| compound | space group | system | method | remark | result | expt. |
|---|---|---|---|---|---|---|
| YZrGa4 | I-4m2 | (001) face | r2SCAN meta-GGA | on the Y side of (001), next to Ga and Y | r²SCAN barrier height ΔE‡ for dissociating adsorbed N2 0.65 eV; r2SCAN TS energy for N2 dissociation relative to the gas-phase molecule and clean surface -0.25 eV; r2SCAN energy of N2 fragments coadsorbed on neighboring sites -2.04 eV | - |
| GaAsO4 | P21/c | no spin | r²SCAN+rVV10 | - | formation energy from the elements -1.68 eV atom⁻¹ | GaAsO4 (P3121): formation enthalpy = -240.6 kcal/mol, or -1.739 eV/atom (298 K) |
| NaBiHf2O6 | R3 | (11-23) face | r2SCAN meta-GGA | - | surface formation energy 1.22 J/m² | - |
| Li2AlNbO4 | P6_3/mmc | - | HSE06 hybrid DFT | - | calculated smallest direct gap 2.78 eV; calculated band gap with SOC 2.72 eV | - |
| PaPdGa4Sn | I4/mmm | - | r2SCAN meta-GGA | the magnetic order is undecided | net magnetization 0.00 Bohr magnetons per atom | - |
| Cs2Cd3S4 | Ibam | - | G0W0 with spin-orbit coupling | - | calculated band gap 3.52 eV | - |
| Na2CuP | Cmcm | - | r2SCAN meta-GGA | - | net magnetization 0.00 Bohr magnetons per atom | - |
| CsCa2Cl5 | Cmmm | (100) face | r²SCAN+rVV10 | - | surface formation energy 0.29 J/m² | - |
| Li2VO3(OH) | P21 | - | r²SCAN+rVV10 | - | E_compound − E_competing phases 33 meV per atom | - |
| Cu2GaAlS4 | I-4 | - | r2SCAN meta-GGA | - | formation energy from the elements -0.84 eV atom⁻¹ | - |
| Pt5Cd2AlSi7 | R3m | neutral missing Cd atom (v_Cd) | r2SCAN meta-GGA | - | total magnetic moment change ΔM upon vacancy formation 0.00 Bohr magnetons | - |
| BaPt3P2 | C2/m | - | HSE06 hybrid DFT | - | calculated smallest direct gap 0.24 eV | - |
| Co2AlB2 | Cmmm | (131) surface | r2SCAN meta-GGA | - | vacuum work function 4.84 eV | - |
| CsTi3O6 | C2/m | double counting: following, kelvin: 600 | r²SCAN+DMFT at 600 K | - | relative DMFT spectral weight of the magnetic ions at the poorer gap edge (taken as 0 for no gap or a gap set by a wide band) 29 % | - |
| CsSrSb | P4/nmm | - | HSE06+D3 | - | calculated band gap 2.17 eV | - |
| Zr3O | P6_3/mmc | - | r2SCAN meta-GGA | - | incompressibility 128 GPa | - |
| CuMgScS3 | R3m | - | r2SCAN meta-GGA | - | incompressibility 82 GPa | - |
| Be2Si2BAs5 | I-42d | interstitial H | r²SCAN+rVV10, against HSE06's band edges | - | donor transition level below the conduction band minimum 1.22 eV; acceptor transition level relative to the valence band maximum 0.82 eV; ionisation energy of the defect's deepest level with respect to the closer band edge 0.65 eV; ΔE_form(H_i, q = +1) at the VBM 1.40 eV | - |
| Ba3AcMnFeTi2O12 | I4_1/amd | ion: H, by: interstitial, directions: 3 | r²SCAN (on a learned potential's structures, which DFT didn't relax again where its forces were small, with any size correction from that potential's own relaxations) | - | Em (H_i, 3D) 0.4 eV | - |
| ZrCu4Cd | F-43m | face: (1 0 0) | a learned potential, on slabs that it relaxed and DFT didn't | - | area-weighted surface energy of the Wulff shape (MLIP-relaxed slabs, no DFT relaxation) 1.96 J/m²; surface area share of the dominant form in the equilibrium morphology (slabs relaxed by ML potential, not DFT) 38 %; flatness of the Wulff polyhedron based on surface slabs relaxed only with a machine-learned force field 1; Wulff shape elongation (MLIP-relaxed slabs, no DFT relaxation) 1; Wulff shape sphericity (MLIP-relaxed slabs, no DFT relaxation) 0.98; proportion of the equilibrium habit covered by {100} faces, based on MLP-relaxed slabs without DFT re-relaxation 2 % | - |
| BaRhAl4 | Pmma | (001) face | r2SCAN meta-GGA | - | surface formation energy 0.69 J/m² | - |
| Ca4NiO6 | R-3c | - | r2SCAN meta-GGA | - | incompressibility 125 GPa | - |
| SrSbF7 | P-1 | ion: F, by: vacancy, directions: 1 | r²SCAN (on a learned potential's structures, which DFT didn't relax again where its forces were small, with any size correction from that potential's own relaxations) | - | activation energy for fluorine migration by the vacancy mechanism along the most favourable path 0.36 eV | - |
| Sr2SnTe4 | Ama2 | elements: metals | r²SCAN+rVV10 | - | energy cost of the most favourable interchange of two atoms of different species 1.87 eV | - |
| Cs2NiAlMo4O16 | P-1 | - | r²SCAN+U | - | ρ_calc 3.92 g/cc; E_compound − E_competing phases 33 meV per atom | - |
| Hf2ZrSe6 | P-3m1 | - | HSE06 hybrid DFT | - | calculated band gap 1.00 eV | - |
| L21 Mn2TiSi | - | - | r2SCAN meta-GGA | - | net magnetization 0.50 Bohr magnetons per atom | - |
| YHfPt6 | R-3m | (01-12) face | r2SCAN meta-GGA | - | surface formation energy 1.90 J/m² | - |
| MgPd8Sb2 | Immm | (013) face | r2SCAN meta-GGA | - | vacuum work function 4.39 eV | - |
| Zr3Pt2CuIn2Sb | Cm | (001) surface | r2SCAN meta-GGA | may be polar | surface formation energy 1.85 J/m² | - |
| Si5O4N4 | Pmn2_1 | (111) face | r2SCAN meta-GGA | - | surface formation energy 1.98 J/m² | - |
| AgCuCdGeS4 | I-4 | - | the study of doping limits (r²SCAN, against HSE06's band edges) | - | Fermi-level limit for hole doping, measured upward from the top of the valence band 0.49 eV; n-type doping limit below the CBM 0.51 eV; min(n-type doping limit below CBM, p-type doping limit above VBM) 0.49 eV | - |